Computed values

low-density non-crystalline InGaZnO4 (mass density 5.53 g/cm³), O atom (bonded to 1 In, 1 Ga and 2 Zn; 3.86 Å from the defect) at interstitial H (charge -1; as a hydroxyl; nearest metals Zn at 2.4 Å, Zn at 2.5 Å, Zn at 2.6 Å, In at 3.3 Å and Ga at 3.4 Å); LAK on r²SCAN geometries (remark: such values missed their lab check; a learned potential made the glass; it may ionize in a larger cell; metals trap two of the electrons, and in HSE06 such forms are almost never as stable as charge +1; includes a lasting rearrangement of the glass); electric quadrupole coupling constant C_Q of the O-17 nucleus: -0.88 MHz